First-principles data

CdGeP<sub>2</sub> chalcopyrite, (110) facet, 10.1 Å slab by r2SCAN (remark: doubtful: it includes the strain energy of another functional's geometry) => surface energy γ 0.7 J/m^2
C<sub>6</sub>Hf<sub>2</sub>Si<sub>3</sub>Ti in No. 8 by mBJ => theoretical band gap 1.7 eV
CaGa<sub>2</sub>GeTe in No. 186, neutral oxygen in an interstitial position (O<sub>i</sub>), 30-atom host supercell, chemical potentials taken from the elemental phases by PBEsol (remark: doubtful: it includes the strain energy of another functional's geometry) => formation energy -3.7 eV
Al<sub>3</sub>Cu<sub>2</sub>Ir in No. 65, (010) facet, 12.5 Å slab by r2SCAN => theoretical band gap 0.0 eV
tetragonal MgO<sub>6</sub>Sr<sub>2</sub>W, (100) facet, 5.6 Å slab by PET-OMAD-S+D3(BJ) (machine-learned potential) => surface energy γ 1.6 J/m^2
LaYTa2O8 in C2 by RPBE => theoretical largest spacing between adjacent energy levels near the Fermi level 4.100 eV, theoretical ε(lowest unoccupied) − ε(highest occupied) 4.100 eV
Li5Sn2 in R-3m, (0001) surface, 6.6 Å film by LDA (VWN) (remark: doubtful: it includes the strain energy of another functional's geometry) => surface energy γ 0.8 J/m^2
P<sub>2</sub>Se<sub>3</sub> in No. 12 by optB86b-vdW (remark: doubtful: it includes the strain energy of another functional's geometry) => E<sub>f</sub> 0.0 eV atom⁻¹